Simulation summary

crystal  symmetry  case  method  remark  result
distorted cubic TaN(100) without adsorbates  -  surface Ta atom (bonded to 5 N, and to N of the adsorbate; 0.5 Å below the adsorbate-free surface's top heavy atom; one of 3 alike) beside intact adsorbed Zr(NEtMe)4, surface coverage 0.65 nm⁻²  RPBE ΔSCF on r2SCAN+rVV10 geometries  its lab check passed, but had no case like this; the thin slab distorts; the surface is metastable, as it has a lower form; the slab is probably too thin, so it may be 0.4 eV off  core-level Ta 4f7/2 binding-energy shift (relative to the substrate's own line) -0.10 eV
gaseous BCl(NiPr2)  -  name: chloro(diisopropylamido)boron  ωB97M-V//ωB97X-D3(BJ)  not checked against measurements  adiabatic ionization energy 5.75 eV
hydroxylated monoclinic HfO2(-111), with 2.3 terminal OH and 2.3 bridging OH per nm²  -  surface O atom (bonded to 2 Hf, and to C of the adsorbate; 0.8 Å below the adsorbate-free surface's top heavy atom) beside intact adsorbed HCHO, coverage 0.76 per nm²  r2SCAN ΔSCF on r2SCAN+rVV10 geometries  its lab check passed, but had no case like this; a bond of the surface opens  core-level O 1s binding energy (from the vacuum level of the adsorbate-free surface, calibrated to one measured line) 536.50 eV; core-level O 1s binding-energy shift (relative to the substrate's own line) 1.30 eV; initial-state part of the O 1s shift (relative to the substrate's own line) 0.77 eV; final-state (screening) part of the O 1s shift (relative to the substrate's own line) 0.53 eV
surface reaction CH2C* → CH2* + C* on HfSi(210) terminated by silicon (axes b < c < a)  -  -  harmonic transition-state theory on optB88-vdW//rev-vdW-DF2  the same calculation in rev-vdW-DF2 missed its lab check on barriers; the surface itself rearranges  log10 of the backward rate constant in s⁻¹ (300 °C, per site at unit coverages) -0.5
bare tetragonal SrTiO3(001), TiO2-ended  -  ordered monolayer of C6H6O (R-OH → RO* + H*, R = phenyl, H* on a surface anion), coverage 2.2 molecules nm⁻², 2 per surface cell  rev-vdW-DF2  this kind of calculation missed its lab check; such tilts were far too large  mean tilt of the tails from the surface normal 66 degrees
IrAl  Pm-3m  germanium diffusion via vacancies, replacing aluminum, with an aluminum-site vacancy as its partner  RPBE on r2SCAN geometries  the same calculation in r2SCAN missed its lab check; an upper bound  activation energy of diffusion at a fixed vacancy concentration 1.86 eV
a-SiO2 (1 OH per 6 Si, Si36O75H6 supercell)  -  reaction Si-OH + HBr → Si-Br + H2O of one molecule with one Si-OH bond, one site selected for a low-lying product, d(Si–O) = 1.62 Å, ∠Si–O–H = 118°, attacked Si with 4 O neighbors, leaving O with 1 H and 1 Si  r2SCAN+rVV10  this method missed its lab check on reaction energies; the glass is a bond-switching model  reaction energy (from the free gas and the empty glass, with the by-product removed to the gas, negative if favourable) 0.18 eV
a single Ag adatom at an A step (with a square microfacet) of Ti(0001)  -  -  transition-state theory on r2SCAN+rVV10 with PBEsol's prefactor  this method missed its lab check on barriers  rate per path of descending the step by a hop (25 °C) 60 s⁻¹; rate per path of descending the step by a hop (100 °C) 7100 s⁻¹; rate per path of descending the step by a hop (250 °C) 1.6e+06 s⁻¹; rate per path of descending the step by a hop (400 °C) 3.3e+07 s⁻¹
bond-breaking step RuH2(PF3)4* → RuH(PF3)4* + hydrogen adatom on ruthenium (0001) with a preadsorbed CO density of 5.7 nm⁻²  -  slab cell with a surface area of 1.59 nm²  harmonic transition-state theory on RPBE//rev-vdW-DF2  it may split as it lands; may be too fast, as any rise to the separated fragments isn't counted; the reactant is unbound in this method, so this means little  log10 of the forward rate constant in s⁻¹ (200 °C) 11.6; log10 of the forward rate constant in s⁻¹ (300 °C) 11.8; log10 of the forward rate constant in s⁻¹ (400 °C) 12.0
gaseous GeClI3  -  name: chlorotriiodogermane  binary-encounter-Bethe (BEB) theory on G0W0 levels//ωB97X-D3(BJ)  this method missed its lab check  peak total electron-impact ionization cross section 22.9 Å²
GaN  -  manganese substitutional on gallium adjacent to a sulfur substitutional on nitrogen, charge +1, spin 2, about Cs symmetry, nucleus: Ga with 4 N at 1.94 to 1.96 Å, 3.29 Å from the atom with the most spin, mean of 2 alike  PBEsol on HSE06 geometries  -  net spin on the atom (in its Voronoi cell) 0.011 electrons
amorphous In-Ga-Zn oxide (In:Ga:Zn = 2:1:2)  -  O atom (neighbours Zn at 2.05 Å (which has 4 O), In at 2.08 Å (4 O), In at 2.10 Å (6 O), In at 2.17 Å (5 O); 2.25 Å from the defect) at an O vacancy (charge +2; the missing O was bonded to 1 In and 3 Zn; nearest metals Zn at 1.9 Å, Zn at 2.4 Å, Zn at 2.4 Å, In at 2.6 Å and Zn at 3.1 Å), 1 eV broadening, energy scale calibrated to ZnO's measured peak  r2SCAN with half a core hole  such values missed their lab check; a learned potential made the glass  onset of the O K-edge absorption (where the cross-section reaches 0.25 Mb) 531.46 eV; centroid of the O K-edge absorption (over 528 to 548 eV) 538.71 eV; peak energy of the O K-edge absorption (1st of 2 peaks) 534.2 eV; peak energy of the O K-edge absorption (2nd of 2 peaks) 537.9 eV
α-quartz SiO2  -  hafnium substitutional on silicon adjacent to the fluorine interstitial, total spin moment of 0 μB in the +1 charge state and 1 μB in the 0 charge state, with a metastable structure in the +1 charge state  r²SCAN  the same atoms are lower as another defect; one vibration describes it poorly; one charge would lose its carrier to a band; such values missed their lab check  effective phonon energy (charge +1, along the +1/0 configuration coordinate) 26 meV; Huang Rhys factor (charge 0, from the geometry of charge +1) 140; effective phonon energy (charge 0, along the +1/0 configuration coordinate) 24 meV; emission width at 0 K (electron capture at charge +1) 0.97 eV
wurtzite AlN  P63mc  C on N's site next to Mg on Al's site, charge -1, spin 1/2, about C3v symmetry, nucleus: Al with 4 N at 1.88 to 1.90 Å, 4.25 Å from the atom with the most spin, mean of 6 alike  HSE  the isotropic part lacks core polarization  principal ²⁷Al hyperfine value (smallest in size) 0.16 MHz; principal ²⁷Al hyperfine value (middle in size) 0.53 MHz; principal ²⁷Al hyperfine value (largest in size) 1.60 MHz
initially bare W(110), after adsorbing 4.7 I per nm²  -  reaction I(g) → I(surface), 0.85 nm² cell  rev-vdW-DF2//r2SCAN+rVV10  r2SCAN+rVV10 missed its lab check  mean reaction energy (from zero up to this coverage) -3.60 eV
α-Si3N4  P31c  yttrium substitutional on silicon, substitutional on Wyckoff site 6c, surrounded by 4 nitrogen atoms at a mean 1.74 Å, atoms taken from and returned to the pure elements  HSE  an unsure finite-size correction; a hybrid suits this metal reservoir poorly; not checked against measurements  formation energy with Fermi level at valence band top (charge -5) 28.13 eV
a-InGaZnO (In:Ga:Zn = 1:3:6)  -  Ga atom (bonded to 4 O; 3.87 Å from the defect) at an O vacancy (charge 0; the missing O was bonded to 1 Ga and 2 Zn; nearest metals Zn at 1.3 Å, Ga at 1.6 Å, Ga at 2.8 Å, Zn at 2.9 Å and Zn at 3.4 Å)  r²SCAN  such values missed their lab check; a learned potential made the glass; the sign means little, as η is near 1  quadrupole coupling C_Q of ⁷¹Ga 17.2 MHz; field-gradient asymmetry η 0.93
hydrogen interstitial near the interface between monoclinic ZrO2(001) and amorphous SiO2  -  on the a-SiO2 side, 6.8 Å from interface 2, bonds: 1 O at charge +1, 1 Si at charge -1  HISS  one site in one model; a metastable level in HSE06; its depth differs with its charge; the same calculation in HSE06 missed its lab check  transition level above valence band of monoclinic ZrO2 (+1/0) 5.54 eV
Ni2Al3  P-3m1  rhodium diffusion via vacancies, replacing aluminum, with an aluminum-site vacancy as its partner  optB86b-vdW on r2SCAN geometries  the same calculation in r2SCAN missed its lab check  activation energy of diffusion at a fixed vacancy concentration 0.94 eV
alpha-Al2O3  R-3c  tantalum substitutional on aluminum, total magnetization (μB): 3 for q = -1, 2 for q = -2  HISS  one vibration describes it poorly; such barriers missed their lab check, and real ones can be far lower  classical capture barrier from the configuration-coordinate curves (electron capture at charge -1) 0.94 eV
WSi2  I4/mmm  (111) face, Si atom 1.30 Å below the outermost atom of a relaxed 16.3 Å thick C11b slab, (1×1) surface unit cell, cleaved between layers 0.37 Å apart, silicon-terminated top and bottom  r²SCAN  -  outward displacement from the bulk site -0.01 Å; lateral displacement from the bulk site 0.00 Å; Bader charge -0.09 e; shortest Si-Si distance 2.516 Å
2×1-reconstructed Si(100) slab with both atoms of every dimer singly H-terminated  -  C atom (in C13H17HfO; bonded to 3 H and C; 6.1 Å above the adsorbate-free surface's top heavy atom) of the adsorbed product of the step Si-H* + Hf(MeCp)2Me(OMe) → Si-Hf(MeCp)2(OMe)* + CH4, surface coverage 0.85 nm⁻²  HSE06 ΔSCF on r2SCAN+rVV10 geometries  not checked against measurements; the product may have lower forms  core-level C 1s binding-energy shift (relative to C bonded to 3 H and C in gaseous Hf(MeCp)2Me(OMe)) 0.22 eV
amorphous In-Ga-Zn oxide (In:Ga:Zn = 2:1:3)  -  O atom (bonded to 2 In and 2 Zn; 3.86 Å from the defect) at two interstitial H from a split H2 (charge 0; as one H on metal and a hydroxyl; the metals nearest to either H are Zn at 1.7 Å, Zn at 1.8 Å, Zn at 2.2 Å, In at 2.6 Å and In at 2.8 Å)  r²SCAN  not checked against measurements; a learned potential made the glass; with the core hole its sign may differ  initial-state O 1s binding-energy shift (relative to its element's mean in the defect-free film) 0.25 eV; initial-state O 1s binding-energy shift (relative to the same atom without the defect) 0.03 eV
the reaction SiHF* → SiH* + F* on Ir(100)  -  -  r2SCAN+rVV10//rev-vdW-DF2  the same calculation in rev-vdW-DF2 missed its lab check  activation barrier from the adsorbed reactant 1.36 eV